{"formula": "Mo-Pt compound MoPt", "sg": "P4/mmm", "xc": "PET-OMat-S (machine-learned potential)", "remark": "without LO-TO splitting", "ω_max(Γ) [cm⁻¹]": 176}
{"formula": "tantalum niobium silicide TaNbSi", "sg": "Fmmm", "xc": "r2SCAN+SOC", "enthalpy of formation [eV/atom]": -0.63}
{"formula": "Ti-Nb-Ga compound TiNb2Ga", "sg": "P42/mmc", "xc": "optB88-vdW", "remark": "doubtful: it includes the strain energy of another functional's geometry", "enthalpy of formation [eV/atom]": -0.20}
{"formula": "cesium yttrium thallium telluride CsY2TlTe4", "sg": "P-6m2", "xc": "HSE06 hybrid DFT", "theoretical direct band gap [eV]": 2.579}
{"formula": "calcium cadmium oxide Ca3CdO4", "sg": "Pmmm", "case": "-1.5% biaxial strain in the (001) plane", "xc": "DFT (PBEsol)", "min. optical phonon freq. at Γ (imag. as negative) [cm⁻¹]": 106.0, "mean electronic dielectric constant ε_∞": 4.355, "isotropically averaged refractive index n(λ → ∞)": 2.087}
{"formula": "Mg-Sc-Zr compound MgSc2Zr", "sg": "P4/mmm", "xc": "r2SCAN meta-GGA", "unit cell dimension a [Å]": 3.279, "lattice constant c [Å]": 8.853, "ρ [g cm⁻³]": 3.585, "mean nearest-neighbour distance [Å]": 3.195}
{"formula": "Cu-Sn-Bi compound CuSnBi", "sg": "F-43m", "case": "at 4.5 GPa", "xc": "PBEsol+D3(BJ)", "min. optical phonon freq. at Γ (imag. as negative) [cm⁻¹]": 112.8}
{"formula": "Cu2HgSnSe2Te2", "sg": "Fmm2", "case": "+1% uniaxial strain along [010]", "xc": "DFT (PBEsol)", "DOS within ~0.2 eV of E_F [states/eV per atom]": 0.111, "E(ε) − E(0) [meV/atom]": 0.448, "uniaxial tensile stress (negative in compression) [GPa]": 0.510}
{"formula": "CdTl4Sb4Se", "sg": "R3m", "xc": "optB88-vdW", "volume [Å^3/atom]": 38.0}
{"formula": "SnGe2N4", "sg": "Imma", "case": "+1.5% biaxial strain in the (010) plane", "xc": "PET-OMat-S (machine-learned potential)", "E(ε) − E(0) [meV/atom]": 7.005, "average in-plane stress (σ_xx + σ_yy)/2 (tensile > 0) [GPa]": 6.431}
{"formula": "barium rhodium cobalt antimonide BaRhCoSb2", "sg": "I-4m2", "xc": "WC", "net magnetic moment μ [Bohr magnetons per atom]": 0.31}
{"formula": "antiperovskite Sr3NBi", "xc": "DFT (PBEsol)", "shear modulus (VRH average) [GPa]": 39.89, "E_Hill [GPa]": 93.64, "elastic tensor component C11 [GPa]": 104.2, "elastic tensor component C12 [GPa]": 19.69, "elastic tensor component C44 [GPa]": 38.39, "Poisson's ratio from the Hill-averaged bulk and shear moduli": 0.174}
{"formula": "LaNi2PC", "sg": "Cmcm", "xc": "r2SCAN meta-GGA", "remark": "without LO-TO splitting", "ω_max(Γ) [cm⁻¹]": 655}
{"formula": "potassium lithium zinc selenide KLiZnSe2", "sg": "I-4m2", "xc": "PET-OMat-S (machine-learned potential)", "elastic tensor component C44 [GPa]": 5.05, "Poisson's ratio from the Hill-averaged bulk and shear moduli": 0.314, "polycrystalline longitudinal elastic wave velocity v_l [km s⁻¹]": 3.399, "transverse acoustic velocity v_T in polycrystalline form [km s⁻¹]": 1.769, "elastic-constant Debye temperature T_D [K]": 204.3}
{"formula": "Sc-Ir-Al compound ScIr2Al3", "sg": "P6/mmm", "case": "on the lattice of YIr2Al3", "xc": "BLYP", "DOS within ~0.2 eV of E_F [states/eV per atom]": 0.598}
{"formula": "Sc2InGaO6", "sg": "P-3m1", "case": "-1% uniaxial strain along [0001]", "xc": "SG4", "remark": "without LO-TO splitting", "ω_max(Γ) [cm⁻¹]": 645}